First-principles data

formula & symmetry & system & theory & remark & substitution energy E_sub [eV] \\
\hline
Ra2ScPtO6 & Fm-3m & S substituting for O, 1 in 24 & PBEsol & - & 3.16 \\
Sr3Nb4O12 & #204 & W-for-Nb substitution, 1 in 8 & HSE06 & - & 2.66 \\
ordered Ga1.5Al0.5Se0.5Te2.5 & #8 & Sb-for-Se substitution, 1 in 5 & MACE-MPA-0 (machine-learned potential) & - & 1.42 \\
Mg14CuBi & #187 & Mn-for-Mg substitution (next to 12 Mg), 1 in 28 & MACE-MPA-0 (machine-learned potential) & - & 0.61 \\
Nb5Sn & #12 & Sb-for-Sn substitution, 1 in 4 & vdW-DF2 & - & -0.03 \\
VPt3Se5Te3 & P3m1 & Bi substituting for Pt (site 3 of 3), 1 in 9 & SevenNet-l3i5 (machine-learned potential) & doubtful: it includes the strain energy of another functional's geometry & 0.96 \\
AlN (aluminum nitride) & #216 & Au-for-Al substitution, 1 in 16 & MACE-MPA-0 (machine-learned potential) & - & 6.80 \\
wurtzite ZnS & P63mc & Zr substituting for Zn, 1 in 18 & r2SCAN & - & 1.00 \\
stannite Cu2CdGeTe4 & - & Hg-for-Cu substitution, 1 in 8 & MS-PBEl & doubtful: it includes the strain energy of another functional's geometry & 0.29 \\
ordered Sn0.25Ge0.75Se0.25Te0.75 & #8 & Al-for-Ge substitution (site 3 of 3), 1 in 18 & LDA & doubtful: it includes the strain energy of another functional's geometry & -0.23 \\
BaMgPt2In & #119 & Cd-for-In substitution, 1 in 5 & optPBE-vdW & doubtful: it includes the strain energy of another functional's geometry & 0.29 \\
ScCo4Al8 & #71 & Pb-for-Al substitution (next to 5 Al, 4 Co and 1 Sc), 1 in 16 & LDA & doubtful: it includes the strain energy of another functional's geometry & 1.81 \\